First-principles data

According to AM05, ordered AlP₀.₈Sb₀.₂ [R3m, no. 160] (+0.5% biaxial strain in the (0001) plane) (remark: doubtful: the gap is so narrow that the bands may be crossed or inverted) has a computed Eg^dir of 0.790 eV.
At the DFT (LDA) level, AgZn₂AlS₂O₂ [Fmm2, no. 42] shows an energy of mixing ΔE_mix (reference states: AgZn₂AlS₄ and AgZn₂AlO₄, both in space group I4̄2m) of 63.42 meV atom⁻¹.